Calculated properties

| Crystal | Symmetry | System | Functional | Remark | Density of states within about 0.2 eV of the Fermi level [states/eV per atom] | Energy relative to the unstrained cell [meV/atom] | Shear stress [GPa] |
|---|---|---|---|---|---|---|---|
| LaNiO3 | Imma | +0.75% shear strain between [010] and [001] | HSE12s | doubtful: the cell may not be fully relaxed | 0.112 | 0.196 | 0.796 |